We ran AM05 on GaAlAsSb (space group #156) and found that its bulk modulus K is 60 GPa.
When PbCdSe2 (space group R-3m) is calculated with DFT-PBEsol, the bulk modulus K is 63 GPa.
We ran SevenNet-0 (machine-learned potential) on FeCoPdIr (space group Pmmm) and found that its bulk modulus K is 156 GPa.
We ran MACE-MPA-0 (machine-learned potential) on La2MoAl8 (space group #123) and found that its bulk modulus K is 66 GPa.
We ran rev-vdW-DF2 on PbSnO2 (space group #99) and found that its bulk modulus K is 36 GPa.
We ran PET-OMat-S (machine-learned potential) on MgCr4S6 (space group R-3) and found that its bulk modulus K is 57 GPa.
We ran BLYP+D3(BJ) on Mg2CdZnTe4 (space group P3m1) and found that its bulk modulus K is 43 GPa.
We ran DFT-PBE on Ga3AlP2Sb2 (space group #38) and found that its bulk modulus K is 58 GPa.
When Pb2AlTaO6 (space group #225) is calculated with DFT-PBEsol, the bulk modulus K is 189 GPa.
Experimentally, ZrO2 (ZrO2 type, 7-coordinated, P21/c) has a bulk modulus of 210 GPa. When t-zirconia is calculated with DFT (r2SCAN), the bulk modulus K is 193 GPa.
When LiMgPdSn (space group #216) is calculated with PET-OMat-S (machine-learned potential), the bulk modulus K is 73 GPa.
When K2ThF6 (space group P-62m) is calculated with DFT-PBEsol, the bulk modulus K is 47 GPa.
As measured, Al (Fm-3m) has a bulk modulus of 76 GPa (fcc, 298 K, from elastic constants). We ran DFT (r2SCAN) on Al (space group Fm-3m) and found that its bulk modulus K is 93 GPa.
When PtNi3Ge4 (space group #6) is calculated with PET-OMat-S (machine-learned potential), the bulk modulus K is 132 GPa.
We ran PBE+D3(BJ) on ordered AlSe0.5S0.5 (space group #187) and found that its bulk modulus K is 34 GPa.
Measurements on Ge (4-coordinated, Fd-3m) find a bulk modulus of 75 GPa. When simple cubic germanium is calculated with DFT-PBE, the bulk modulus K is 68 GPa.
We ran SevenNet-l3i5 (machine-learned potential) on Ba2GaSbO6 (space group #123) and found that its bulk modulus K is 120 GPa.
When FeCo2Ni (space group #99) is calculated with SevenNet-0 (machine-learned potential), the bulk modulus K is 174 GPa.
When LaPb3 (space group Pm-3m) is calculated with DFT (r2SCAN), the bulk modulus K is 52 GPa.
In experiments on Ag (Fm-3m), the bulk modulus is 100.7 GPa (300 K). When Ag (silver) is calculated with AM05, the bulk modulus K is 110 GPa.
We ran DFT-PBEsol on CsBiO3 (space group #221) and found that its bulk modulus K is 89 GPa.
We ran SevenNet-0 (machine-learned potential) on ScTaO4 (scandium tantalate) (space group #7) and found that its bulk modulus K is 139 GPa.
Experimentally, unstrained AlP (F-43m) has a bulk modulus of 95 GPa. When B3 aluminum phosphide (at the lattice parameters of GaP) is calculated with SevenNet-0 (machine-learned potential), the bulk modulus K is 85 GPa.
We ran MACE-MPA-0 (machine-learned potential) on Mo2Si3C5 (space group #156) and found that its bulk modulus K is 171 GPa.
When PtMn3 (space group #221) is calculated with DFT-PBEsol (remark: not the ground state), the bulk modulus K is 293 GPa.
We ran MACE-MPA-0 (machine-learned potential) on TiNbSi4 (space group #139) and found that its bulk modulus K is 145 GPa.
When Cu2ZnSiSe4 (space group I-4) is calculated with DFT (r2SCAN), the bulk modulus K is 71 GPa.
When GaN (wurtzite, P63mc) is measured, the bulk modulus is 204 GPa. When beta-gallium nitride is calculated with PBE+D3(BJ), the bulk modulus K is 179 GPa.
We ran SevenNet-0+D3(BJ) (machine-learned potential) on Mg2GeSnO6 (space group #146) and found that its bulk modulus K is 158 GPa.
We ran rigid-ion Morse (force field) on ordered Mg0.4Zn0.6O (space group #119) and found that its bulk modulus K is 139 GPa.
When NaSn3 (space group #221) is calculated with DFT-PBEsol, the bulk modulus K is 44 GPa.
We ran SevenNet-0 (machine-learned potential) on PbSrNb2O6 (space group #123) and found that its bulk modulus K is 169 GPa.